Calculated properties

Formula	Symmetry	Method	Remark	Excess enthalpy over a mechanical mixture of Pmma ZrTiO$_{4}$ and Pmma ZrSnO$_{4}$ [meV/atom]
Zr2TiSnO8	Pmma	MACE-MPA-0 (machine-learned potential)	doubtful: the cell and its end members may not have kept one structure	-2.669